First-principles data

orthorhombic AgPdIn2Bi2 (F222, #22)
functional: mBEEF
volume per atom: 23.2 Å³ per atom